ZrO2:(Gd,Ta) in the polar Pca2₁ phase, on 12.5% and 12.5% of cation sites respectively, no applied stress, one SQS realization with cell contents Zr24Gd4Ta4O64 / r2SCAN+rVV10 / calculated density: 6.894 g cm⁻³ / effective frequency of the polar lattice vibrations: 288 cm^-1
solid In(hfac)3, molecular crystal, space group P21/c, 4 formula units per primitive cell, hypothetical packing copied from the Cr analogue / rev-vdW-DF2 / crystal density: 2.200 g cm⁻³ / lattice parameter along the unique axis: 12.977 Å
W2N (I41/amd), randomly placed N vacancies, 6.2 per 100 lattice sites, or 19% of the N sites / DFT-PBEsol / theoretical density: 18.0 g cm⁻³ / relative volume difference from the pristine crystal with the same number of sites (uncertain by 0.5 percentage points or more): -2.0 %
wurtzite Al0.67Sc0.33N alloyed with Y at 16.7% of the cation sites, (0001) layer biaxially strained by 0%, one Al24Sc16Y8N48 quasirandom cell, no configurational averaging / r2SCAN+rVV10 / calculated density: 3.787 g cm⁻³ / effective polar phonon frequency perpendicular to c: 555 cm^-1 / effective polar phonon frequency along c: 417 cm^-1
(Ca, Ta)-codoped w-GaN with Ca on 16.7% and Ta on 8.33% of cation sites, no applied stress, one SQS realization with cell contents Ga36Ca8Ta4N48 / r2SCAN+rVV10 / calculated density: 5.871 g cm⁻³ / effective polar phonon frequency perpendicular to c: 498 cm^-1 / effective polar phonon frequency along c: 462 cm^-1
AlNi (Pm-3m), randomly placed interstitial O atoms, concentration of 2.8 per 100 host sites / DFT-PBEsol (remark: not fully relaxed) / theoretical density: 5.97 g cm⁻³ / relative volume difference from the pristine crystal with the same number of sites (uncertain by 0.5 percentage points or more): 3.1 %
Ru2Al3 (I4/mmm), randomly placed interstitial O atoms, 12.0 per 100 lattice sites / DFT-PBEsol (remark: a cell changed shape, which a film might not allow) / theoretical density: 6.63 g cm⁻³ / relative volume difference from the pristine crystal with the same number of sites (uncertain by 0.5 percentage points or more): 8.8 %
solid Al2(NHtBu)2Cl4, hypothetical molecular crystal, P21/c, primitive cell containing 2 f.u., structure prototype: the Ga analog / rev-vdW-DF2 / crystal density: 1.427 g cm⁻³ / lattice parameter along the unique axis: 11.748 Å / wavenumber of the softest optical mode at Γ: 41 cm^-1